formula & symmetry & functional & absorptive part of the interband relative permittivity at 0.5 eV & absorptive part of the interband relative permittivity at 0.75 eV & absorptive part of the interband relative permittivity at 1 eV & absorptive part of the interband relative permittivity at 1.25 eV & absorptive part of the interband relative permittivity at 1.5 eV & absorptive part of the interband relative permittivity at 2 eV \\
\hline
Cu6InGa & Pmm2 & DFT (r2SCAN) & 77 & 28 & 13 & 7.1 & 6.7 & 3.0 \\